Calculated properties

SrAuO2 in R-3m by MACE-MPA-0 (machine-learned potential) (remark: without LO-TO splitting) → highest zone-center phonon frequency 554 cm-1
Sc2Co3Al in P6_3/mmc, no. 194 by HSE06 hybrid DFT (remark: doubtful: a missing or small moment may come from starting with too little spin, or none) → bulk modulus 143 GPa
SnGeTe2 in R-3m by HSE06 hybrid DFT (remark: doubtful: it includes the strain energy of another functional's geometry) → formation energy -0.14 eV/atom
VCu3 in Pm-3m, no. 221 by HSE06 hybrid DFT → formation energy 0.05 eV/atom
Ca5Bi2O2 in P4/mmm, no. 123, biaxially strained by +1.2% in the (001) plane by PBEsol+D3 → computed band gap 0.73 eV
carbon dioxide in P4_2/mnm, no. 136, at a pressure of 8 GPa by MVS → computed band gap 7.73 eV
Nb2Mo5 in C2/m, -1.5% biaxial strain in the (001) plane by HSE06 hybrid DFT → computed band gap 0.00 eV
half-Heusler NbIrGe by DFT-LDA → shear modulus (Hill average) 82.70 GPa, Young's modulus (Hill average) 220.2 GPa, elastic constant C11 299.3 GPa, elastic constant C12 176.2 GPa, elastic constant C44 100.8 GPa
Fe2CoNi4 in Imm2, no. 44 by PET-OMat-S (machine-learned potential) → volume 11.1 Å³/atom
silver zinc tin sulfide in P-42c, no. 112 by r2SCAN meta-GGA → formation energy -0.49 eV/atom
Al4SiO8 in C2/m, no. 12, biaxially strained by -3.6% in the (001) plane by PET-OMat-S+D3(BJ) (machine-learned potential) → energy relative to the unstrained cell 26.92 meV/atom, mean in-plane stress, positive in tension -11.17 GPa
CdSc2SnO6 in R3, no. 146, keeping the MgSc2SnO6 lattice by QSGW → computed smallest direct gap 5.798 eV